Within DD-PBE0 on HSE06 geometries, a vacancy of O next to a vacancy of O in HfO2 (Pca21) (charge -1, spin 1/2, on the O site with 4 Hf at a mean 2.18 Å and the O site with 4 Hf at a mean 2.18 Å, about C1 symmetry) (remark: this charge is never the stable one; the electron may be partly the host's own) is found to have a net spin on all the Hf atoms of 0.72 electrons and a net spin on all the O atoms of 0.28 electrons.